First-principles data

compound, space group, theory, maximum first-shell bond length around tin [Å]
Ga8SnGeO16, P-1, r²SCAN, 2.086